Computed values

Crystal	Theory	Remark	Net magnetic moment [μB/atom]
B2 AlDy	r²SCAN	4f moments left out	0.00